Computed values

DFT (PBE) gives As substituting for Te (10-fold site) in K5Te3 in P-1 (1 in 12) (remark: doubtful) a substitutional energy of 2.27 eV.